Calculated properties

Within r2SCAN, RbBi(SeO₄)₂ (P3̄) is found to have a n(Se 4p) per atom summed over filled states of 1.4, a normalized first moment of the occupied Se 4p projected density of states about the VBM of -5.44 eV, a n(O 2p) per atom summed over filled states of 4.9 and a normalized first moment of the occupied O 2p projected density of states about the VBM of -2.42 eV.
SrCaRh2Ge2 (P4mm) was studied in r2SCAN, where its mean atomic volume equals 21.8 Å^3/atom.